formula	method	remark	result
atomic Mo adsorbed on Mo(321)	RPBE//rev-vdW-DF2	the same calculation in rev-vdW-DF2 missed its lab check	ΔE$_{f}$ (reference: Mo(s)) 0.50 eV
adsorbed CH$_{2}$CHO on Ru(0001)	RPBE//rev-vdW-DF2	the same calculation in rev-vdW-DF2 missed its lab check	formation energy E$_{f}$ with respect to gaseous CH$_{4}$, H$_{2}$O and H$_{2}$ 2.70 eV